Simulation summary

| Crystal | Space group | System | Functional | Remark | Defect formation energy [eV] |
|---|---|---|---|---|---|
| orthorhombic lanthanum dititanate | Cmc21, no. 36 | neutral O-site vacancy (VO) (site 3 of 7), 44-atom cell, from the pure elements | DFT-PBEsol | - | 5.50 |
| orthorhombic Al3GaN4 | C222, no. 21 | neutral N-site vacancy (VN) (next to 2 Al and 2 Ga), under -2.4% of biaxial strain in the (110) plane ({100} on the underlying cubic axes), 32-atom cell, from the pure elements | DFT (LDA) | doubtful: it includes the strain energy of another functional's geometry | 4.99 |
| rhombohedral B12AsP | R3m, no. 160 | neutral As antisite on the P site (AsP), 56-atom cell, from the pure elements | DFT-PBEsol | - | 0.86 |
| rhombohedral LiSbTi2S6 | R3, no. 146 | neutral Ti-site vacancy (VTi) (site 1 of 2), 30-atom cell, from the pure elements | MACE-MPA-0 (machine-learned potential) | - | 5.32 |
| tetragonal MoWO6 | P4cc, no. 103 | neutral W-site vacancy (VW), 32-atom cell, from the pure elements | DFT-PBE | - | 17.69 |
| BaPbZr2O6 | Amm2 | neutral O vacancy (site 3 of 4), 30-atom cell, from the pure elements | DFT-PBEsol | - | 4.91 |
| cubic ZnMn | Pm-3m, no. 221 | neutral Mn-site vacancy (VMn), 32-atom cell, Mn-rich | PET-OMat-S (machine-learned potential) | - | 0.37 |
| rhombohedral GeBiSbTe4 | R3m, no. 160 | neutral Sb-site vacancy (VSb), 28-atom cell, from the pure elements | r²SCAN+rVV10 | - | 1.25 |
| monoclinic Sn4Pt | C2/c, no. 15 | neutral Sn-site vacancy (VSn), 30-atom cell, Sn-rich | SevenNet-0 (machine-learned potential) | - | 0.45 |
| m-hafnium oxide | - | neutral O-site vacancy (VO) (4-fold site), 24-atom cell, O-rich | MACE-MPA-0 (machine-learned potential) | - | 6.51 |
| hexagonal SnC (tin carbide) | P63mc, no. 186 | neutral Cu in an interstitial position (Cu(i)), 32-atom cell, C-rich | PET-OMAD-S (machine-learned potential) | - | 2.14 |
| NbMo2TaS8 | P-6m2 | neutral H interstitial, 36-atom cell, from the pure elements | PW91 | doubtful: it includes the strain energy of another functional's geometry | -0.37 |